Simulation summary

LaCuSnS3 (Cmcm) was studied in r²SCAN, where its magnetization M equals 0.00 Bohr magnetons per atom.
Within r²SCAN, LiInGeO4 (Imma) is found to have a mean atomic volume of 11.4 Å³ per atom.
Within r2SCAN+rVV10, ordered BiBr0.5Cl0.5 (C2/m) is found to have an E_f of -0.57 eV/atom.
Ba4Fe4O9 (Fmmm) was studied in r2SCAN+U, where its D_calc equals 5.80 g/cm³.
ZrMnAs (Pnma) was studied in r²SCAN, where its D_calc equals 7.39 g/cm³, its energy above the convex hull of competing phases equals 21 meV per atom, its cohesive energy of the solid equals 4.80 eV/atom and its electronic DOS g(EF) equals 0.60 per eV per atom.
Within r2SCAN+U, ScCrF5 (C2/c) is found to have a theoretical bandgap of 2.72 eV.
Within r2SCAN+U+V (U and V by linear response), CuFeCl4 (P-42c) (element: Fe) is found to have a r2SCAN+U+V max. site moment of 3.95 Bohr magnetons.
Rb6V11O28 (P1) was studied in r²SCAN (remark: the magnetic order is undecided), where its maximum local moment m_max equals 1.40 Bohr magnetons and its μ_0M_s equals 0.08 T.